formula; system; theory; remark; ΔΔE_ads vs. clean surface (positive = weaker binding) [eV]
CH3CH2OH* on Ru(0001) bearing 3.1 pre-adsorbed N,N′-dimethylacetamidinate (Me-amd) ligands per nm²; 1.59 nm² cell, Me-amd: N,N'-dimethylacetamidinate; rev-vdW-DF2; "this method missed its lab check on clean surfaces; the clean surface's cell may differ in width; it binds differently on the clean surface"; 0.38
OH on Rh(111) in the presence of preadsorbed acac (1.3 ligands/nm²); 1.57 nm² cell, acac: acetylacetonate; optB88-vdW//rev-vdW-DF2; "the same calculation in rev-vdW-DF2 missed its lab check on clean surfaces; the clean surface's cell may differ in width"; -0.14